crystal	space group	case	functional	remark	result
4H-ZnS	P63mc	+3.6% biaxial strain in the (0001) plane, other dimensions held	DFT (PBEsol)	-	energy relative to the unstrained cell 25.39 meV/atom; mean in-plane stress, positive in tension 5.815 GPa
AlGa2N3	Imm2	(001) biaxial strain, ε = +0.5%	DFT (PBEsol)	-	energy relative to the unstrained cell 0.427 meV/atom; mean in-plane stress, positive in tension 1.287 GPa
Co2Pt3PdSi3	Amm2	[100] axis strained uniaxially by +2.25%	DFT (PBEsol)	doubtful	energy relative to the unstrained cell 1.557 meV/atom; uniaxial stress, positive in tension 1.755 GPa
anatase TiO2	I41/amd	-2% biaxial strain in the (110) plane	PET-OMat-S (machine-learned potential)	-	energy relative to the unstrained cell 6.173 meV/atom; mean in-plane stress, positive in tension -4.268 GPa
CaTl2Si2	P4mm	(110) biaxial strain, ε = -1%	DFT (PBE)	-	energy relative to the unstrained cell 1.207 meV/atom; mean in-plane stress, positive in tension -0.628 GPa
Al2NP	R3m	[1-100] axis strained uniaxially by -2%	PBE+D3	-	energy relative to the unstrained cell 2.612 meV/atom; uniaxial stress, positive in tension -2.598 GPa
ordered MoS1.5Se0.5	P3m1	uniaxial [11-20] strain of +1%, laterally clamped	DFT-LDA	-	energy relative to the unstrained cell 1.263 meV/atom; uniaxial stress, positive in tension 2.273 GPa
silicon dioxide	Ama2	(100) biaxial strain, ε = -2%	Vashishta (force field)	-	energy relative to the unstrained cell 2.340 meV/atom; mean in-plane stress, positive in tension -1.304 GPa
SnSSe	C2/m	uniaxial [010] strain of +2%, laterally clamped	DFT-LDA	-	energy relative to the unstrained cell 3.180 meV/atom; uniaxial stress, positive in tension 2.226 GPa
Hf3NbO8	Amm2	-3% uniaxial strain along [010], other dimensions held	DFT (PBEsol)	doubtful	energy relative to the unstrained cell 13.13 meV/atom
TiNiCu2Al8	P422	(110) biaxial strain, ε = +1.2%	EAM (force field)	-	energy relative to the unstrained cell 0.657 meV/atom; mean in-plane stress, positive in tension 0.540 GPa
Ba3SnO4	-	sheet, uniaxial Δa/a_0 = +2%, with a the shortest lattice vector	CHGNet 0.3.0 (machine-learned potential)	doubtful: it relaxed to a cell whose proportions differ from the given one's by over 8%	energy relative to the unstrained cell 1.052 meV/atom; uniaxial stress, positive in tension 0.252 N/m